When a neutral Ru_i center in η-Zr4Ru2N (28-atom cell, from the pure elements) is calculated with MACE-MPA-0 (machine-learned potential), the defect formation enthalpy ΔHf is 4.00 eV.
When a neutral Vac_Sn center (next to 1 Ge and 3 Sn) in ordered Sn0.5Ge0.25Si0.25 in P3m1 (36-atom cell, from the pure elements) is calculated with MACE-MPA-0 (machine-learned potential), the defect formation enthalpy ΔHf is 0.28 eV.
When a neutral Al vacancy in YScAl2N4 in R-3m (32-atom cell, from the pure elements) is calculated with DFT (PBEsol), the defect formation enthalpy ΔHf is 8.16 eV.
When a neutral Vac_Pd center in PdNi2 in P-3m1 (27-atom cell, Ni-rich) is calculated with DFT-LDA (remark: doubtful: it includes the strain energy of another functional's geometry), the defect formation enthalpy ΔHf is 2.17 eV.
When a neutral Vac_Sb center (site 1 of 3) in BiSb3Se3Te3 in Cm (30-atom cell, from the pure elements) is calculated with DFT-LDA (remark: doubtful: it includes the strain energy of another functional's geometry), the defect formation enthalpy ΔHf is 2.10 eV.
We ran PBE+D3 on a neutral Mg vacancy in rutile MgF2 in P42/mnm (under +1.5% of biaxial strain in the (001) plane, 24-atom cell, Mg-rich) (remark: doubtful: it includes the strain energy of another functional's geometry) and found that its defect formation enthalpy ΔHf is 12.87 eV.
When a neutral Vac_O center (3-fold site) in ordered Sn0.5Si0.5O2 in Cmmm (24-atom cell, from the pure elements) is calculated with MACE-MPA-0 (machine-learned potential), the defect formation enthalpy ΔHf is 4.33 eV.
We ran DFT-LDA on a neutral Vac_W center (site 1 of 2) in ordered W0.5Mo0.5N in P3m1 (32-atom cell, from the pure elements) (remark: doubtful: it includes the strain energy of another functional's geometry) and found that its defect formation enthalpy ΔHf is 1.27 eV.
When a neutral Cd-on-Hg antisite in Cd2HgS2Se in P3m1 (24-atom cell, from the pure elements) is calculated with SevenNet-0 (machine-learned potential), the defect formation enthalpy ΔHf is -1.01 eV.
When a neutral Vac_Sc center (site 3 of 3) in Sc2AlN3 in P-3m1 (48-atom cell, from the pure elements) is calculated with r2SCAN meta-GGA (remark: doubtful: it includes the strain energy of another functional's geometry), the defect formation enthalpy ΔHf is 10.16 eV.
When a neutral N vacancy (site 3 of 4) in Zr2Nb3CN4 in Cm (30-atom cell, from the pure elements) is calculated with vdW-DF2 (remark: doubtful: it includes the strain energy of another functional's geometry), the defect formation enthalpy ΔHf is 2.54 eV.
When a neutral P-on-In antisite (next to 1 N) in In2NP in R3m (28-atom cell, from the pure elements) is calculated with DFT (PBEsol), the defect formation enthalpy ΔHf is -0.44 eV.
When a neutral Vac_Hf center (next to 5 S and 1 Se) in a sheet of ordered HfS1.5Se0.5 (36-atom cell, from the pure elements) is calculated with DFT-LDA (remark: doubtful: it includes the strain energy of another functional's geometry), the defect formation enthalpy ΔHf is 6.69 eV.
We ran PET-OMat-S (machine-learned potential) on a neutral Vac_Zn center in ZnGeN2 in P3m1 (36-atom cell, from the pure elements) and found that its defect formation enthalpy ΔHf is 3.85 eV.
When a neutral S_i center in metacinnabar (HgS) (32-atom cell, Hg-rich) is calculated with DFT (PBEsol) (remark: doubtful), the defect formation enthalpy ΔHf is 1.60 eV.
When a neutral Ru_Ta center in TaRu3 in Pm-3m (32-atom cell, Ru-rich) is calculated with DFT (PBE), the defect formation enthalpy ΔHf is 0.56 eV.
When a neutral Sb-on-As antisite in In3AsSb2 in Cm (30-atom cell, from the pure elements) is calculated with DFT (PBE), the defect formation enthalpy ΔHf is 0.24 eV.
We ran DFT (PBE) on a neutral Si vacancy (next to 1 Ge, 1 Mo, 4 Si and 4 W) in W2MoGeSi5 in Cm (27-atom cell, from the pure elements) and found that its defect formation enthalpy ΔHf is 2.50 eV.
We ran DFT (PBE) on a neutral As_Sb center (next to 4 Ga) in InGa3As2Sb2 in Amm2 (32-atom cell, from the pure elements) and found that its defect formation enthalpy ΔHf is -0.17 eV.
We ran DFT (PBE) on a neutral Vac_P center (site 1 of 2) in MgP2Mo2O10 in P1 (30-atom cell, from the pure elements) and found that its defect formation enthalpy ΔHf is 1.73 eV.
We ran PET-OMAD-S (machine-learned potential) on a neutral N interstitial in Ga3Al3N5P in P3m1 (36-atom cell, from the pure elements) and found that its defect formation enthalpy ΔHf is -0.57 eV.
We ran DFT (PBE) on a neutral Te_Pt center in PdPtTe2 in P-3m1 (36-atom cell, from the pure elements) (remark: doubtful: it includes the strain energy of another functional's geometry) and found that its defect formation enthalpy ΔHf is 2.59 eV.
We ran r2SCAN meta-GGA on a neutral Vac_Sb center in InAlPSb in P3m1 (36-atom cell, from the pure elements) (remark: doubtful) and found that its defect formation enthalpy ΔHf is 3.47 eV.
We ran SevenNet-0 (machine-learned potential) on a neutral O_i center in Ti2GaC MAX phase in P63/mmc (32-atom cell, from the pure elements) and found that its defect formation enthalpy ΔHf is -2.61 eV.